PBE predicts that the (010) surface of α-ZrSi (space group Pnma) (3.8 Å film) has a N(E) within ~0.2 eV of E_F of 0.618 states/eV per atom.

PBEsol predicts that the (1 0 0) surface plane of tantalum tungsten nitride (TaWN2) (space group #44) (5.8 Å film) has a N(E) within ~0.2 eV of E_F of 0.607 states/eV per atom.

PW91 predicts that platinum palladium silicide (PtPdSi) (space group #119) has a N(E) within ~0.2 eV of E_F of 0.436 states/eV per atom and a mean Fermi velocity ⟨v_F⟩ of 6.972 10⁵ m/s.

WC predicts that the (1 1 1) surface plane of L12 Mg3Sn (7.7 Å film) (remark: doubtful) has a N(E) within ~0.2 eV of E_F of 0.440 states/eV per atom.

PBEsol predicts that orthorhombic PdSn has a N(E) within ~0.2 eV of E_F of 0.234 states/eV per atom.

RPBE predicts that the (11-20) surface of CoCu (space group P-6m2) (6.1 Å film) has a N(E) within ~0.2 eV of E_F of 1.047 states/eV per atom, a spin polarization near E_F of -73.17 % and a maximum local spin moment of 1.847 μB.

rVV10 predicts that a film, in (11-20) orientation, of calcium subnitride (about 9 Å thick, with Ba for the outermost Ca) has a N(E) within ~0.2 eV of E_F of 0.371 states/eV per atom.

LDA predicts that the (001) surface of LiCoAs (space group P4/nmm) (18.2 Å film) has a N(E) within ~0.2 eV of E_F of 0.761 states/eV per atom.

PBE gives the (100) surface of Ni2GaAs (space group Pmn21) (6.9 Å film) a N(E) within ~0.2 eV of E_F of 0.543 states/eV per atom.

PBEsol predicts that the (100) surface of CuSbS2 (space group Pmn21) (7.7 Å film) (remark: doubtful) has a N(E) within ~0.2 eV of E_F of 0.184 states/eV per atom.

PBEsol predicts that the (1 1 0) surface plane of Mn-Fe-Ni compound MnFeNi (space group #107) (8.6 Å film) (remark: doubtful) has a N(E) within ~0.2 eV of E_F of 1.230 states/eV per atom, a spin polarization near E_F of -7.09 % and a maximum local spin moment of 3.680 μB.

PBEsol gives the (1 1 0) surface plane of cobalt nickel silicide (CoNiSi2) (space group #123) (9.8 Å film) a N(E) within ~0.2 eV of E_F of 0.570 states/eV per atom.

PBEsol predicts that the (11-20) surface plane of FeMnSSe (space group #160) (5.2 Å film) has a N(E) within ~0.2 eV of E_F of 0.770 states/eV per atom, a spin polarization near E_F of -19.53 % and a maximum local spin moment of 3.341 μB.

PBEsol predicts that the (1 1 0) surface plane of β-brass (CuZn) (10.3 Å film) (remark: doubtful) has a N(E) within ~0.2 eV of E_F of 0.343 states/eV per atom.

PBEsol gives the (110) surface of MoC (space group F-43m) (11.5 Å film) a N(E) within ~0.2 eV of E_F of 0.544 states/eV per atom.

rev-vdW-DF2 gives the (11-20) surface plane of delta1-molybdenum mononitride (7.1 Å film) a N(E) within ~0.2 eV of E_F of 0.726 states/eV per atom.

PBEsol gives rhodium platinum oxide (RhPtO4) (space group #65) a N(E) within ~0.2 eV of E_F of 0.653 states/eV per atom.

PBE predicts that the (11-20) surface plane of potassium sodium germanide (KNaGe7) (space group #156) (12.6 Å film) has a N(E) within ~0.2 eV of E_F of 0.259 states/eV per atom.

PBE predicts that the (1 0 0) surface plane of Sr-La-Bi compound SrLaBi (space group #139) (9.8 Å film) has a N(E) within ~0.2 eV of E_F of 1.101 states/eV per atom.

PBE gives the (11-20) surface plane of WC-type niobium(III) nitride (space group #187) (8.9 Å film) a N(E) within ~0.2 eV of E_F of 0.556 states/eV per atom.

vdW-DF-C09 gives a two-dimensional crystal of ordered ZrS0.5SeTe0.5 (space group #6) (1 layer) (remark: doubtful) a N(E) within ~0.2 eV of E_F of 0.121 states/eV per atom.

PBE gives the (11-20) surface plane of ordered Zr0.5Ti0.5N (space group #187) (7.7 Å film) a N(E) within ~0.2 eV of E_F of 0.542 states/eV per atom.

PBEsol gives the (001) surface of FeTi2S4 (space group C2/m) (10.0 Å film) (remark: doubtful) a N(E) within ~0.2 eV of E_F of 0.510 states/eV per atom.

LDA gives the (1 0 0) surface plane of TiVGe2Si2 (space group #5) (8.3 Å film) a N(E) within ~0.2 eV of E_F of 0.659 states/eV per atom.

optB88-vdW predicts that delta-titanium(II) hydride has a N(E) within ~0.2 eV of E_F of 0.594 states/eV per atom and a mean Fermi velocity ⟨v_F⟩ of 1.881 10⁵ m/s.

PBEsol gives the (110) surface of Fe3MnPtNi (space group P4mm) (5.4 Å film) a N(E) within ~0.2 eV of E_F of 1.184 states/eV per atom, a spin polarization near E_F of -46.64 % and a maximum local spin moment of 3.673 μB.

PBEsol predicts that a film, in (110) orientation, of BPC2 (about 11 Å thick ({112} on the underlying tetragonal axes), with Al for the outermost B) has a N(E) within ~0.2 eV of E_F of 0.131 states/eV per atom.

BLYP gives titanium vanadium oxide (TiVO4) (space group #65) a N(E) within ~0.2 eV of E_F of 0.468 states/eV per atom, a spin polarization near E_F of 99.42 % and a maximum local spin moment of 0.921 μB.

PBE predicts that the (0 0 1) surface plane of rock-salt scandium monobismuthide (18.0 Å film) has a N(E) within ~0.2 eV of E_F of 0.195 states/eV per atom.

r²SCAN+SOC gives the (0001) surface plane of lutecium (space group #194) (16.1 Å film) a N(E) within ~0.2 eV of E_F of 1.949 states/eV per atom.

PBEsol predicts that the (0 1 0) surface plane of ordered Hf0.5Zr0.5Si (space group #26) (10.6 Å film) has a N(E) within ~0.2 eV of E_F of 0.652 states/eV per atom.

r²SCAN+rVV10 predicts that a sheet of In2Te3 (space group R-3m) (1 layer) has a N(E) within ~0.2 eV of E_F of 0.314 states/eV per atom.